DFT results

ωB97M(2) with measured sublimation enthalpies and rev-vdW-DF2's formation energy of the solid run on the reaction Co(Me-amd)2(g) + 2 SiH4(g) → CoSi2(s) + HMe-amd(g) + CH3NCNCH3(g) + 1/2 C2H4(g) + 4 H2(g), HMe-amd: N,N'-dimethylacetamidine, Me-amd: N,N'-dimethylacetamidinate (remark: the same calculation in ωB97M-V missed its lab check) finished: ΔH_rxn(298 K) = -1.03 eV
PBEsol on rescaled r2SCAN geometries run on WC (#187) (remark: not checked against measurements) finished: bulk ballistic conductance per unit area along [0001] at 300 K = 0.245 ×10¹⁵ S/m²
LDA run on charge-compensated Gd-doped tetragonal Hf0.5Zr0.5O2 (P42/nmc) with Gd on 6.25% of cation sites and vacancies on 1.56% of O sites, polar-phase (001) in-plane lattice, ε∥ = 0%, this phase in its lowest-energy epitaxial orientation, single quasirandom Hf15Zr15Gd2O63 supercell (remark: the same calculation in r2SCAN+rVV10 missed its lab check) finished: relative energy (polar Pca2_1 film = 0) = 17.4 meV per formula unit
GGA-PBEsol run on TaN (Fm-3m), randomly placed Si atoms on Ta sites, 5.8 per 100 lattice sites, or 12% of the Ta sites (remark: the perfect host distorts too; many defects may have changed form on relaxing) finished: electronic density of states at the Fermi energy, N(EF) = 0.28 states/(eV atom)
r²SCAN run on amorphous In-Zn oxide (In:Zn = 1:1), O atom (bonded to 3 In and 1 Zn; 2.73 Å from the defect) at an O vacancy holding one H (charge -1; as H on metal; the missing O was bonded to 4 In; nearest metals In at 1.9 Å, In at 2.1 Å, In at 2.3 Å, In at 2.6 Å and Zn at 3.1 Å) (remark: such values missed their lab check; a learned potential made the glass; it may ionize in a larger cell; metals trap two of the electrons, and in HSE06 such forms are almost never as stable as charge +1) finished: ¹⁷O C_Q = 1.99 MHz, EFG asymmetry parameter η = 0.36
ωB97X-D3(BJ) run on gaseous B(OiPr)3⁺, doublet, rearranged, cation of: triisopropoxyborane finished: Hirshfeld atomic charge of B = 0.34 e, B Hirshfeld spin population = 0.02
r2SCAN+rVV10 run on Mo(C6H6)2 on mono-H-terminated Si(100)-(2×1), both dimer atoms carrying one H each, coverage 0.85 × 10¹⁴ cm⁻², molecular state (remark: the gap nearly closes, so it's sensitive to the cell and method) finished: min. nonbonded d(Mo···H), Mo in adsorbate, H in surface = 3.44 Å, largest change in d(Mo–C) from the free to the adsorbed molecule = 0.010 Å
TASK on r2SCAN geometries run on Ge:In (Fd-3m, 3.12 at.% substitutional, N_In = 1.4×10²¹ cm⁻³), neutral dopants in a periodic supercell, undoped r2SCAN lattice parameters, without SOC, CBM taken at L (remark: the same calculation in HSE06 missed its lab check; the band edge that is followed isn't the host's outermost in this method) finished: computed doping-induced change in the separation of the host-like conduction and valence band edges = -0.113 eV
GGA-PBEsol run on β-Si3N4(0001) with surface densities of 6.0 nm⁻² for NH2 and 6.0 nm⁻² for NH, band of the skeletal bend at N bonded to two C and Hf (mixed with the skeletal bend at Hf bonded to five N; 3 modes per cell) at the reacting site after the step N-H* + Hf(NEtMe)4 → N-Hf(NEtMe)3* + HNEtMe, simulation cell of 1.5 nm² (remark: not checked against measurements; the product may have lower forms) finished: surface-normal component of the infrared intensity per cell = 5.5 km/mol
rev-vdW-DF2 run on surface reaction SiHOH_ads → OH_ads + SiH_ads over Ru(10-11) (remark: this method missed its lab check) finished: forward activation barrier from the adsorbed reactant = 0.71 eV
rev-vdW-DF2//r2SCAN+rVV10 run on initially bare monoclinic ZrO2(-111), after replacing 5.3 O per nm² by 2 Br each, reaction O(surface) + 2 HBr(g) → 2 Br(surface) + H2O(g), 1.33 nm² cell (remark: not checked against measurements; a rebuilt layer, which a real surface needn't reach) finished: integral reaction energy at this coverage, averaged from zero coverage = -0.84 eV, mean ΔE_rxn from 3.0 nm⁻² up to this coverage = 0.18 eV
r2SCAN+rVV10 run on (10-14)-oriented NiCl2 surface, reaction NiI* + Cl* → Ni vacancy + NiClI(g) at a top Ni atom (originally bonded to 5 Cl), cell area 1.44 nm² (remark: not checked against measurements) finished: desorption energy (E_des) of the etch product = 3.34 eV
transition-state theory on optB88-vdW//r2SCAN+rVV10 run on clean TiN(100), (1-ethyl-1,4-cyclohexadiene)(ethylbenzene)ruthenium adsorbed on a full inhibitor layer of ethanol (bound by EtOH → C2H5O* + ½ H2; 6.7 per nm²), less one molecule per cell,, supercell area of 1.78 nm² (remark: not checked against measurements; its electronic state is in doubt; with estimated vibrations) finished: molecular desorption activation energy from the local Arrhenius slope at 250 °C = 0.86 eV, log10 of the rate constant for non-dissociative desorption in s⁻¹ at 150 °C = 8.8, log10 of the rate constant for non-dissociative desorption in s⁻¹ at 250 °C = 10.8, log10 of the rate constant for non-dissociative desorption in s⁻¹ at 350 °C = 12.1
binary-encounter-Bethe (BEB) theory on Hartree-Fock orbitals with an ωB97M-V threshold run on gaseous TaCl3(NEtMe), name: trichloro(ethylmethylamido)tantalum (remark: not checked against measurements; Hartree-Fock's electronic state may differ from DFT's) finished: total electron-impact ionization cross section at 50 eV = 21.5 Å², total electron-impact ionization cross section at 70 eV = 22.8 Å², total electron-impact ionization cross section at 100 eV = 22.2 Å², total electron-impact ionization cross section at 200 eV = 17.6 Å², total electron-impact ionization cross section at 500 eV = 10.3 Å², total electron-impact ionization cross section at 1000 eV = 6.21 Å²
HSE06 run on InGaZnO4 (#10), complex of a Li-for-Zn substitution and a N-for-O substitution (Li_Zn–N_O), cation-ordered supercell, global-minimum configuration found per charge state (remark: the supercell may bias an open shell's anisotropy; not checked against measurements) finished: dE_f/dε_∥ ((001) biaxial strain, tension positive, charge state +3, EF = E_VBM) = -20 meV/%, ∂E_form/∂ε for [100] uniaxial loading with free lateral relaxation, tensile strain positive, charge +3, Fermi energy at the VBM = -51 meV/%
r2SCAN-D4//ωB97X-D3(BJ) run on dissociative electron ionisation of an isolated MoI3 molecule giving neutral MoI2, I⁺ and 2 outgoing electrons (remark: not checked against measurements; includes a large, rough spin-orbit shift) finished: minimum energy thermochemically required for the reaction at 0 K = 13.05 eV
a collision-limit estimate on ωB97M(2)//PBE0-D3(BJ) with Lindemann falloff run on gas-phase reaction PhEt → cyclo[C(CH2)CHCHCHCHCH] + CH3, PhEt: ethylbenzene (remark: not checked against measurements) finished: lg(k_upper / s⁻¹) at 300 °C, 100 Pa of N2 = -11.9
rev-vdW-DF2 run on Al(C2H5)3 adsorbed on Al/Ni-terminated NiAl(110) precovered with 1.8 (Cp) per nm², 1.64 nm² cell (remark: this method missed its lab check on clean surfaces) finished: adsorption energy, with more negative values meaning stronger binding = -1.21 eV
CCSD(T)//ωB97X-D3(BJ) run on electron-attachment-induced fragmentation of vapor-phase RhFCl into RhF⁻ and neutral Cl (remark: not checked against measurements; a ground state's spin is unsure) finished: minimum energy thermochemically required for the reaction at 0 K = 2.22 eV
transition-state theory on ωB97M-V//r2SCAN+rVV10 run on amorphous SiO2 with 4.1 OH/nm², reaction O-H* + (O)2HfCl2* → (O)3HfCl* + HCl (later ligand exchange; following O-H* + HfCl4 → O-HfCl3* + HCl and then O-H* + O-HfCl3* → (O)2HfCl2* + HCl; the grafted Hf is bonded to two O and one OH of the surface), surface supercell of 1.45 nm² (remark: r2SCAN+rVV10 missed its lab check on barriers; one patch of a glass that a learned potential made; the products lie above the transition state) finished: common logarithm of the reaction rate constant over the barrier (s⁻¹) at T = 100 °C = 1.9, common logarithm of the reaction rate constant over the barrier (s⁻¹) at T = 200 °C = 4.3, common logarithm of the reaction rate constant over the barrier (s⁻¹) at T = 300 °C = 5.9, common logarithm of the reaction rate constant over the barrier (s⁻¹) at T = 400 °C = 7.0
optB88-vdW//rev-vdW-DF2 run on the reaction PF2* → PF* + F* on Rh(111) (remark: the same calculation in rev-vdW-DF2 missed its lab check) finished: forward activation barrier from the adsorbed reactant = 0.80 eV
PBEsol (partly with r2SCAN force constants) + T-matrix and Boltzmann transport run on BN (F-43m), F on N's site, charge +2, no free-carrier scattering, 1e20 defects/cm³ (remark: the same calculation in r2SCAN missed its lab check on dopants that give free carriers; the defect's scattering is probably a little low) finished: κ_lat(200 K) = 734 W m-1 K-1, κ_lat(400 K) = 365 W m-1 K-1, κ_lat(600 K) = 291 W m-1 K-1
LDA run on yttrium-doped Al0.75Sc0.25N, hexagonal BN-like polymorph with planarity enforced, 8.33% cation-site doping, Al32Sc12Y4N48 SQS supercell, one configuration, coherent with wurtzite (0001) at +1% biaxial strain (remark: not checked against measurements) finished: energy relative to the wz film = 168.4 meV per formula unit
r2SCAN+rVV10//rev-vdW-DF2 run on adlayer of C2H5 on the Al-terminated (100) surface of RuAl, A = 1.07 nm² (remark: not checked against measurements; a forced packing, past saturation) finished: ΔEf per adsorbate at 10.2 nm^-2 vs. CH4(g) and H2(g), mean = 2.07 eV, ΔEf per adsorbate at 11.2 nm^-2 vs. CH4(g) and H2(g), mean = 2.44 eV